{"formula": "CaAg₅F₈", "sg": "I4̄", "case": "substitutional Cl on the F site (ClF) (2-fold site), 1 in 16", "xc": "HSE06", "average DOS within approximately ±0.4 eV of the Fermi level [states/eV per atom]": 0.185}
{"formula": "Sc₅N₄", "sg": "R3̄m", "case": "substitutional P on the N site (PN) (site 1 of 2), 6.25% P", "xc": "HSE12s", "average DOS within approximately ±0.4 eV of the Fermi level [states/eV per atom]": 0.292}
{"formula": "LaY₅Sb₃As₃", "sg": "Cm", "xc": "r2SCAN", "average DOS within approximately ±0.4 eV of the Fermi level [states/eV per atom]": 0.114, "E_mix (ref. LaY₅Sb₆ and LaY₅As₆, both C2/m) [meV/atom]": 31.63}
{"formula": "Eu₂GeSe₄", "sg": "P2₁", "case": "substitutional La on the Eu site (LaEu) (site 1 of 2), 1 in 8", "xc": "r2SCAN", "average DOS within approximately ±0.4 eV of the Fermi level [states/eV per atom]": 1.666, "DOS spin polarization near EF [%]": 98.18, "net spin magnetisation per cell [Bohr magnetons]": 48, "maximum site-projected spin moment [Bohr magnetons]": 6.903}
{"formula": "YPd₇", "sg": "Fm3̄m", "case": "substitutional Ta on the Y site (TaY), 1 in 4", "xc": "PBEsol", "remark": "doubtful", "average DOS within approximately ±0.4 eV of the Fermi level [states/eV per atom]": 1.004}
{"formula": "GeSb2Te4", "sg": "R-3m", "case": "I substituting for Te (next to 3 Ge and 3 Te), 1 in 16", "xc": "revTPSS", "average DOS within approximately ±0.4 eV of the Fermi level [states/eV per atom]": 0.447}
{"formula": "Ba₂VO₄", "sg": "Fmmm", "xc": "v2-sregTM", "average DOS within approximately ±0.4 eV of the Fermi level [states/eV per atom]": 0.281, "DOS spin polarization near EF [%]": 87.92}
{"formula": "NbRuAu", "sg": "Cmcm", "case": "neutral Au monovacancy (VAu), 36-atom cell", "xc": "r2SCAN+D3(BJ)-ATM", "average DOS within approximately ±0.4 eV of the Fermi level [states/eV per atom]": 0.510}
{"formula": "Pd5Sn", "sg": "Cmmm", "case": "neutral Pd vacancy (site 1 of 3), 36-atom cell", "xc": "HISS", "average DOS within approximately ±0.4 eV of the Fermi level [states/eV per atom]": 0.341}
{"formula": "Ca₄LaY₃Te₈", "sg": "R3̄m", "case": "substitutional Se on the Te site (SeTe) (next to 3 Ca, 1 La and 2 Y), 1 in 16", "xc": "BEEF-vdW", "average DOS within approximately ±0.4 eV of the Fermi level [states/eV per atom]": 0.504}
{"formula": "Mg₂Pt₉Ni", "sg": "P4/mmm", "case": "neutral Pt-on-Mg antisite defect (PtMg), 48-atom cell", "xc": "r2SCAN", "average DOS within approximately ±0.4 eV of the Fermi level [states/eV per atom]": 0.890, "DOS spin polarization near EF [%]": -14.07, "maximum site-projected spin moment [Bohr magnetons]": 1.013}
{"formula": "Hf₂Zn₃Ga", "sg": "Fmmm", "case": "substitutional In on the Zn site (InZn) (site 2 of 2), 1 in 18", "xc": "r2SCAN", "average DOS within approximately ±0.4 eV of the Fermi level [states/eV per atom]": 0.375}
{"formula": "Ru₂GaB", "sg": "P2₁/m", "case": "substitutional Si on the Ga site (SiGa), 1 in 8", "xc": "PBEsol", "average DOS within approximately ±0.4 eV of the Fermi level [states/eV per atom]": 0.428}
{"formula": "SnGe₁₃", "sg": "P1", "case": "neutral Ge monovacancy (VGe) (site 2 of 13), 28-atom cell", "xc": "PBEsol", "average DOS within approximately ±0.4 eV of the Fermi level [states/eV per atom]": 0.229}
{"formula": "NbWV2S8", "sg": "Imm2", "case": "P substituting for S (site 2 of 4), 1 in 16", "xc": "r2SCAN+D3(BJ)", "average DOS within approximately ±0.4 eV of the Fermi level [states/eV per atom]": 0.344, "DOS spin polarization near EF [%]": 6.31, "net spin magnetisation per cell [Bohr magnetons]": 2.876, "maximum site-projected spin moment [Bohr magnetons]": 1.054}
{"formula": "TlMnVBr₆", "sg": "P312", "case": "neutral vanadium self-interstitial, 27-atom cell", "xc": "PBEsol", "average DOS within approximately ±0.4 eV of the Fermi level [states/eV per atom]": 0.394, "DOS spin polarization near EF [%]": 97.53, "net spin magnetisation per cell [Bohr magnetons]": 26, "maximum site-projected spin moment [Bohr magnetons]": 4.436}
{"formula": "ScRhAu₂", "sg": "I4/mmm", "case": "substitutional Zr on the Sc site (ZrSc), 1 in 9", "xc": "r2SCAN", "average DOS within approximately ±0.4 eV of the Fermi level [states/eV per atom]": 0.381}
{"formula": "AuAg₂Sn", "sg": "I4̄m2", "xc": "r2SCAN+SOC", "average DOS within approximately ±0.4 eV of the Fermi level [states/eV per atom]": 0.239}
{"formula": "Sr2NiH5", "sg": "I4mm", "xc": "PBEsol", "average DOS within approximately ±0.4 eV of the Fermi level [states/eV per atom]": 0.241}
{"formula": "LaTiO₃", "sg": "R3̄c", "xc": "BEEF-vdW", "average DOS within approximately ±0.4 eV of the Fermi level [states/eV per atom]": 0.536}
{"formula": "Hf4MoC3N2", "sg": "R-3m", "case": "O substituting for N, 1 in 6", "xc": "LDA", "average DOS within approximately ±0.4 eV of the Fermi level [states/eV per atom]": 0.272}
{"formula": "YPdTl", "sg": "P31m", "xc": "HSE06", "average DOS within approximately ±0.4 eV of the Fermi level [states/eV per atom]": 0.496}
{"formula": "RuPtZnAl", "sg": "F4̄3m", "case": "neutral Zn-on-Ru antisite defect (ZnRu), 32-atom cell", "xc": "HSE06", "average DOS within approximately ±0.4 eV of the Fermi level [states/eV per atom]": 0.172}
{"formula": "Y₄HfN₅", "sg": "I4/m", "xc": "GAM", "average DOS within approximately ±0.4 eV of the Fermi level [states/eV per atom]": 0.145}
{"formula": "Mg₄La₂PtCu", "sg": "Amm2", "case": "neutral La monovacancy (VLa) (next to 10 Mg and 3 Pt), 32-atom cell", "xc": "r2SCAN", "average DOS within approximately ±0.4 eV of the Fermi level [states/eV per atom]": 0.548}
{"formula": "Nb4Mo3Fe", "sg": "Pmmm", "case": "Cr substituting for Mo (14-fold site), 1 in 12", "xc": "PBEsol", "average DOS within approximately ±0.4 eV of the Fermi level [states/eV per atom]": 0.717, "DOS spin polarization near EF [%]": 6.15, "maximum site-projected spin moment [Bohr magnetons]": 0.458}
{"formula": "NpIr₂Si₂", "sg": "Cmme", "case": "neutral Si monovacancy (VSi) (4-fold site), 30-atom cell", "xc": "LDA", "remark": "not the ground state", "average DOS within approximately ±0.4 eV of the Fermi level [states/eV per atom]": 1.716, "DOS spin polarization near EF [%]": 70.32, "net spin magnetisation per cell [Bohr magnetons]": 19.61, "maximum site-projected spin moment [Bohr magnetons]": 3.269}
{"formula": "MnAl6", "sg": "Cmcm", "case": "Bi substituting for Al (site 2 of 3), 1 in 24", "xc": "HSE06", "average DOS within approximately ±0.4 eV of the Fermi level [states/eV per atom]": 0.230}
{"formula": "Co₆ZrSi₄", "sg": "P6̄m2", "case": "neutral Si monovacancy (VSi) (6-fold site), 33-atom cell", "xc": "HSE12s", "average DOS within approximately ±0.4 eV of the Fermi level [states/eV per atom]": 0.246, "DOS spin polarization near EF [%]": -17.78, "net spin magnetisation per cell [Bohr magnetons]": 27.07, "maximum site-projected spin moment [Bohr magnetons]": 2.036}
{"formula": "CoCuIn₃", "sg": "P3m1", "case": "substitutional Sn on the In site (SnIn) (next to 3 Co and 3 Cu), 1 in 18", "xc": "SG4", "average DOS within approximately ±0.4 eV of the Fermi level [states/eV per atom]": 0.417}
{"formula": "Pt₅InBi", "sg": "P4/mmm", "case": "neutral Pt monovacancy (VPt) (10-fold site), 28-atom cell", "xc": "OFR2", "average DOS within approximately ±0.4 eV of the Fermi level [states/eV per atom]": 0.410}
{"formula": "Ge₇C", "sg": "Pm", "case": "substitutional P on the Ge site (PGe) (site 3 of 7), 1 in 28", "xc": "HSE06", "average DOS within approximately ±0.4 eV of the Fermi level [states/eV per atom]": 0.093}